First-principles data

* amorphous SiO2 with 4.1 Si-CH3 per nm², one impact of a neutral 25 eV Kr atom, incident along the normal, aimed at a point 0.1 Å from the highest Si atom, on a line that passes 1.28 Å from H 1.7 Å above the top and 1.40 Å from C 0.8 Å above the top, slab at 0 K: r2SCAN molecular dynamics (remark: not checked against measurements; one trajectory, not a mean; a learned potential made the glass) exit angle of the reflected Kr (from the normal) 23 degrees, scattering angle of the reflected Kr (from its incident direction) 157 degrees